Co substituting for Al at the Σ7 (321)[-111] symmetric tilt grain boundary in CsCl-type NiAl, one solute atom per 0.92 nm² by r²SCAN (remark: not checked against measurements) => ΔW_sep per solute atom (Rice-Wang), as-cleaved solute site, negative for embrittlement 0.46 eV, ΔW_sep (solute at its as-cleaved surface site) 0.08 J/m^2, as-cleaved fracture-surface segregation energy relative to substitutional solute in bulk NiAl (negative = attractive) 0.16 eV
palladium solute at the Σ11[1-10](113) symmetrical tilt grain boundary in face-centered cubic rhodium, 1 solute atom per 0.84 nm² by GGA-PBEsol (remark: only its sign in r2SCAN was checked against measurements) => Rice-Wang change in work of separation per solute atom, solute at its most stable site on either fracture surface (negative if embrittling) -0.49 eV
Cu substituting for Si at the Σ3 (111)[1-10] symmetric tilt grain boundary in fluorite NiSi2, one solute atom per 0.88 nm² by GGA-PBEsol (remark: not checked against measurements) => Rice-Wang change in work of separation per solute atom, solute at its most stable site on either fracture surface (negative if embrittling) -1.19 eV
substitutional Al on an Mo site at the coincidence interface between tetragonal MoSi2(110) and O-terminated α-quartz SiO2(0001), 1 solute per 1.59 nm², 9:7 surface unit cell match, twist angle 19°, SiO2 strain 4.4% and 4% by RPBE (remark: the same calculation in r2SCAN missed its lab check; an idealized interface, with no sites tried inside the SiO2; the partner has distorted; the conductor would break within itself first; the fracture surfaces are metastable; the bare oxygen-rich face may have a lower form) => free-surface minus interface segregation energy per solute atom (Rice-Wang, negative = embrittling), with the solute on the MoSi2 fracture surface -0.37 eV
Cr at the Σ5 (310)[001] symmetric tilt grain boundary in fcc Cu, one solute atom per 0.81 nm² by RPBE (remark: only its sign in r2SCAN was checked against measurements) => ΔW_sep per solute atom (Rice-Wang), as-cleaved solute site, negative for embrittlement 0.56 eV
zinc at the Σ5 (310)[001] symmetric tilt grain boundary in fcc aluminum, 1 solute atom per 1.01 nm² by r²SCAN (remark: only its sign was checked against measurements) => Rice-Wang change in work of separation per solute atom, solute at its most stable site on either fracture surface (negative if embrittling) -0.12 eV, areal change in separation energy caused by the solute, for the most favorable site on either fracture surface -0.02 J/m^2
Ru substituting for Si at the coincidence interface of Si-terminated CoSi2(111) with Ti(0001), one solute atom per 0.86 nm², matched at 7:12 surface cells, rotated by 10.9°, Ti strained by -2.2% and -2.2% by GGA-PBEsol (remark: the same calculation in r2SCAN missed its lab check; an idealized interface, with no sites tried inside the Ti; the partner has distorted; a lower, rearranged form isn't counted; the interface was relaxed in a higher electronic state; the conductor would break within itself first) => Rice-Wang change in work of separation per solute atom, solute on the Ti fracture surface (negative if embrittling) 0.37 eV
Rh at the Σ3 (110) twist grain boundary in bcc Mo, one solute atom per 0.84 nm² by GGA-PBEsol (remark: only its sign in r2SCAN was checked against measurements) => ΔW_sep per solute atom (Rice-Wang), as-cleaved solute site, negative for embrittlement -0.38 eV